HSE06 predicts that lanthanum yttrium oxide (LaYO3) in R-3, no. 148 (R-3 configuration, 50% heteroatomic pairs) (remark: doubtful: a label or description may not fit the structure that was computed) has a computed E_g of 5.35 eV.
PBEsol predicts that AgGaSe2 in Ibam (remark: doubtful) has a harmonic mean of the directional hole effective masses of 0.727 mₑ.